{"formula": "Cu(111) (clean surface)", "case": "reaction [C5H7O2]* + HfCp2Me2 → Me* + [C5H7O2]Hf(C5H5)2Me* (HfCp2Me2 = bis(cyclopentadienyl)dimethylhafnium) at a full inhibitor layer of acetylacetone (enol) (bound by Hacac → C5H7O2* + ½ H2; 2.7 per nm²), cell footprint 1.48 nm²", "xc": "optB88-vdW//r2SCAN+rVV10", "remark": "not checked against measurements", "ΔE_r for forming the adsorbed products from the non-interacting reactants [eV]": -1.30}